1. Ti4CuAl3 [P3m1], In substituting for Al (next to 9 Al and 3 Cu), 1 in 12: DFT-PBEsol substitutional energy 0.63 eV
2. PtPd5GeSi2 [Amm2], Cu substituting for Pd (site 3 of 3), 1 in 20: DFT-HSE06 (remark: doubtful: it includes the strain energy of another functional's geometry) substitutional energy 0.83 eV
3. Al1 Pd1 Ti1 Zn1 [F-43m], v_Al[0] center, 32-atom supercell, elemental reference states: SCAN+rVV10 (remark: doubtful: it includes the strain energy of another functional's geometry) formation enthalpy 1.72 eV
4. Au1 Ba2 [I4/mcm]: r2SCAN+rVV10 V/N 39.8 Å³ per atom